- CaNiCN [P4/nmm]: r2SCAN V/N 11.0 Å³/atom
- CuLuO$_{2}$ [R$\bar{3}$m], biaxial ε$_{∥}$ = +1%, (10$\bar{1}$0) plane: PBEsol V/N 14.5 Å³/atom
- Mg$_{5}$Pd [P$\bar{6}$2m]: SCAN+rVV10 V/N 18.9 Å³/atom
- Ge$_{2}$In$_{3}$RhZr$_{3}$ [P$\bar{6}$2m]: PBEsol V/N 19.1 Å³/atom